Within r2SCAN meta-GGA, RhIr (space group C2/m) is found to have a plasma frequency ω_p of 8.33 eV, a root-mean-square Fermi velocity of 6.21 ×10⁵ m/s, a figure of merit ρ_0λ of 4.67 ×10⁻¹⁶ Ω m², an ω_p,min of 6.90 eV, a max. plasma freq. of 9.04 eV and a resistivity–mean free path product along the best axis of 3.91 ×10⁻¹⁶ Ω m².

Within r2SCAN meta-GGA, Ba2Ir2Ga (space group C2/c) is found to have a plasma frequency ω_p of 2.54 eV, a root-mean-square Fermi velocity of 3.60 ×10⁵ m/s, a figure of merit ρ_0λ of 30.4 ×10⁻¹⁶ Ω m², an ω_p,min of 2.04 eV, a max. plasma freq. of 3.10 eV and a resistivity–mean free path product along the best axis of 22.1 ×10⁻¹⁶ Ω m².

Within r²SCAN+rVV10, Y6Si2BiSe3 (space group C2/m, monoclinic) is found to have a plasma frequency ω_p of 3.01 eV, a root-mean-square Fermi velocity of 6.83 ×10⁵ m/s, a figure of merit ρ_0λ of 38.2 ×10⁻¹⁶ Ω m², an ω_p,min of 2.61 eV, a max. plasma freq. of 3.37 eV and a resistivity–mean free path product along the best axis of 31.9 ×10⁻¹⁶ Ω m².

Within r2SCAN meta-GGA, ordered Sr0.5Ca1.5Au (space group C2/m, monoclinic) is found to have a plasma frequency ω_p of 2.75 eV, a root-mean-square Fermi velocity of 3.74 ×10⁵ m/s, a figure of merit ρ_0λ of 26.6 ×10⁻¹⁶ Ω m², an ω_p,min of 2.62 eV, a max. plasma freq. of 2.99 eV and a resistivity–mean free path product along the best axis of 22.6 ×10⁻¹⁶ Ω m².

Within r2SCAN meta-GGA, Rh2Ca3As3 (space group Cmcm, orthorhombic) is found to have a plasma frequency ω_p of 3.03 eV, a root-mean-square Fermi velocity of 3.88 ×10⁵ m/s, a figure of merit ρ_0λ of 23.3 ×10⁻¹⁶ Ω m², an ω_p,min of 2.08 eV, a max. plasma freq. of 4.30 eV and a resistivity–mean free path product along the best axis of 13.5 ×10⁻¹⁶ Ω m².

Within r²SCAN+U, CoTl2F6 (space group C2/m, monoclinic) is found to have a plasma frequency ω_p of 1.27 eV, a root-mean-square Fermi velocity of 1.88 ×10⁵ m/s, a figure of merit ρ_0λ of 57.7 ×10⁻¹⁶ Ω m², an ω_p,min of 0.67 eV, a max. plasma freq. of 1.71 eV and a resistivity–mean free path product along the best axis of 33.8 ×10⁻¹⁶ Ω m².

AuBa4 (space group Cm, monoclinic) was studied in r2SCAN meta-GGA, where its plasma frequency ω_p equals 1.78 eV, its root-mean-square Fermi velocity equals 2.81 ×10⁵ m/s, its figure of merit ρ_0λ equals 46.8 ×10⁻¹⁶ Ω m², its ω_p,min equals 1.41 eV, its max. plasma freq. equals 2.10 eV and its resistivity–mean free path product along the best axis equals 33.9 ×10⁻¹⁶ Ω m².

Within r²SCAN+rVV10, 1T-CrS2 is found to have a plasma frequency ω_p of 3.55 eV, a root-mean-square Fermi velocity of 4.00 ×10⁵ m/s, a figure of merit ρ_0λ of 16.1 ×10⁻¹⁶ Ω m², an ω_p,min of 3.15 eV, a max. plasma freq. of 3.73 eV and a resistivity–mean free path product along the best axis of 14.6 ×10⁻¹⁶ Ω m².

Within r2SCAN meta-GGA, GaHfRh2 (space group Fm-3m, cubic) is found to have a plasma frequency ω_p of 4.52 eV, a root-mean-square Fermi velocity of 4.22 ×10⁵ m/s, a figure of merit ρ_0λ of 11.1 ×10⁻¹⁶ Ω m² and a spin polarization of the current of 21 %.

Within r2SCAN meta-GGA, Zn2Co5GeB2 (space group P4/mbm, tetragonal) is found to have a plasma frequency ω_p of 2.42 eV, a root-mean-square Fermi velocity of 3.35 ×10⁵ m/s, a figure of merit ρ_0λ of 31.4 ×10⁻¹⁶ Ω m², an ω_p,min of 2.11 eV, a max. plasma freq. of 2.94 eV and a resistivity–mean free path product along the best axis of 22.9 ×10⁻¹⁶ Ω m².

Within r2SCAN meta-GGA, Zn3Pt2Ba (space group C2/m, monoclinic) is found to have a plasma frequency ω_p of 3.57 eV, a root-mean-square Fermi velocity of 5.30 ×10⁵ m/s, a figure of merit ρ_0λ of 22.0 ×10⁻¹⁶ Ω m², an ω_p,min of 2.15 eV, a max. plasma freq. of 4.60 eV and a resistivity–mean free path product along the best axis of 13.7 ×10⁻¹⁶ Ω m².

MnCrHf (space group Imma, orthorhombic) was studied in r2SCAN meta-GGA, where its plasma frequency ω_p equals 3.37 eV, its root-mean-square Fermi velocity equals 2.91 ×10⁵ m/s, its figure of merit ρ_0λ equals 13.2 ×10⁻¹⁶ Ω m², its ω_p,min equals 3.01 eV, its max. plasma freq. equals 3.85 eV and its resistivity–mean free path product along the best axis equals 10.2 ×10⁻¹⁶ Ω m².

Within r2SCAN meta-GGA, La2Rh3Sn5 (space group Ibam) is found to have a plasma frequency ω_p of 2.15 eV, a root-mean-square Fermi velocity of 2.97 ×10⁵ m/s, a figure of merit ρ_0λ of 34.3 ×10⁻¹⁶ Ω m², an ω_p,min of 1.80 eV, a max. plasma freq. of 2.41 eV and a resistivity–mean free path product along the best axis of 28.8 ×10⁻¹⁶ Ω m².

Within r2SCAN meta-GGA, Ca2Pd5SnGe2 (space group P4/mbm) is found to have a plasma frequency ω_p of 3.86 eV, a root-mean-square Fermi velocity of 4.92 ×10⁵ m/s, a figure of merit ρ_0λ of 18.4 ×10⁻¹⁶ Ω m², an ω_p,min of 3.13 eV, a max. plasma freq. of 5.01 eV and a resistivity–mean free path product along the best axis of 12.4 ×10⁻¹⁶ Ω m².

Within r2SCAN meta-GGA, Ni6FeMo (space group P4/mmm, tetragonal) is found to have a plasma frequency ω_p of 2.80 eV, a root-mean-square Fermi velocity of 2.12 ×10⁵ m/s, a figure of merit ρ_0λ of 15.1 ×10⁻¹⁶ Ω m², an ω_p,min of 2.71 eV, a max. plasma freq. of 2.85 eV and a resistivity–mean free path product along the best axis of 14.3 ×10⁻¹⁶ Ω m².

Zn2PdZr2 (space group P4/mbm, tetragonal) was studied in r2SCAN meta-GGA, where its plasma frequency ω_p equals 3.35 eV, its root-mean-square Fermi velocity equals 3.30 ×10⁵ m/s, its figure of merit ρ_0λ equals 15.2 ×10⁻¹⁶ Ω m², its ω_p,min equals 2.37 eV, its max. plasma freq. equals 4.72 eV and its resistivity–mean free path product along the best axis equals 7.64 ×10⁻¹⁶ Ω m².

HfMn2Tl3Te6 (space group C2/m, monoclinic) was studied in r²SCAN+rVV10, where its plasma frequency ω_p equals 1.99 eV, its root-mean-square Fermi velocity equals 3.86 ×10⁵ m/s, its figure of merit ρ_0λ equals 53.7 ×10⁻¹⁶ Ω m², its ω_p,min equals 1.81 eV, its max. plasma freq. equals 2.24 eV and its resistivity–mean free path product along the best axis equals 45.1 ×10⁻¹⁶ Ω m².

Ir6CoCr (space group P4/mmm, tetragonal) was studied in r2SCAN meta-GGA, where its plasma frequency ω_p equals 6.38 eV, its root-mean-square Fermi velocity equals 5.19 ×10⁵ m/s, its figure of merit ρ_0λ equals 6.87 ×10⁻¹⁶ Ω m², its ω_p,min equals 6.16 eV, its max. plasma freq. equals 6.49 eV and its resistivity–mean free path product along the best axis equals 6.76 ×10⁻¹⁶ Ω m².

In2Sr3Ge2 (space group Immm, orthorhombic) was studied in r2SCAN meta-GGA, where its plasma frequency ω_p equals 2.41 eV, its root-mean-square Fermi velocity equals 5.16 ×10⁵ m/s, its figure of merit ρ_0λ equals 44.6 ×10⁻¹⁶ Ω m², its ω_p,min equals 0.90 eV, its max. plasma freq. equals 3.00 eV and its resistivity–mean free path product along the best axis equals 25.6 ×10⁻¹⁶ Ω m².

Within r2SCAN meta-GGA, Sr2Pt4Ge3As (space group P-4m2) is found to have a plasma frequency ω_p of 4.54 eV, a root-mean-square Fermi velocity of 6.12 ×10⁵ m/s, a figure of merit ρ_0λ of 15.3 ×10⁻¹⁶ Ω m², an ω_p,min of 2.50 eV, a max. plasma freq. of 5.28 eV and a resistivity–mean free path product along the best axis of 11.0 ×10⁻¹⁶ Ω m².

Within r2SCAN meta-GGA, Nb5V5Si6 (space group Pm) is found to have a plasma frequency ω_p of 2.03 eV, a root-mean-square Fermi velocity of 1.91 ×10⁵ m/s, a figure of merit ρ_0λ of 25.7 ×10⁻¹⁶ Ω m², an ω_p,min of 1.68 eV, a max. plasma freq. of 2.51 eV and a resistivity–mean free path product along the best axis of 18.0 ×10⁻¹⁶ Ω m².

Co2ScB2 (space group I4/mmm, tetragonal) was studied in r2SCAN meta-GGA, where its plasma frequency ω_p equals 5.15 eV, its root-mean-square Fermi velocity equals 5.35 ×10⁵ m/s, its figure of merit ρ_0λ equals 10.2 ×10⁻¹⁶ Ω m², its ω_p,min equals 4.54 eV, its max. plasma freq. equals 6.21 eV and its resistivity–mean free path product along the best axis equals 7.53 ×10⁻¹⁶ Ω m².

YTiN2 (space group R-3m) was studied in r2SCAN meta-GGA, where its plasma frequency ω_p equals 5.30 eV, its root-mean-square Fermi velocity equals 6.24 ×10⁵ m/s, its figure of merit ρ_0λ equals 11.3 ×10⁻¹⁶ Ω m², its ω_p,min equals 5.12 eV, its max. plasma freq. equals 5.64 eV and its resistivity–mean free path product along the best axis equals 9.84 ×10⁻¹⁶ Ω m².

Pt2Zr2Mg3 (space group R-3m, rhombohedral) was studied in r2SCAN meta-GGA, where its plasma frequency ω_p equals 2.25 eV, its root-mean-square Fermi velocity equals 2.85 ×10⁵ m/s, its figure of merit ρ_0λ equals 31.0 ×10⁻¹⁶ Ω m², its ω_p,min equals 2.23 eV, its max. plasma freq. equals 2.28 eV and its resistivity–mean free path product along the best axis equals 29.1 ×10⁻¹⁶ Ω m².